Computed values

CaScO(BO3) in Pnma, (210) facet, 3 O termination above OB; r2SCAN; surface energy: 0.77 J/m^2
CaRhSn2(010) surface in Cmcm, Ca termination above 2 Sn; r2SCAN; surface energy: 0.71 J/m^2
Mg5Ga2 in Ibam, (110) surface, ending in Mg over Ga; r2SCAN; surface energy: 0.77 J/m^2
MnPt7(110) surface in Fm-3m, half a plane of Pt termination above MnPt3; r2SCAN; surface energy: 1.96 J/m^2